Calculated properties

Calculations on a single adatom of Mg at a step of type A (square microfacet) on Ru(0001) with PBEsol yield a dNN(Ru) at the step foot of 2.74 Å, a QTAIM charge at the foot of the step of 1.31 e and a magnitude of the Hirshfeld-partitioned spin moment at the step foot of 0.00 μB.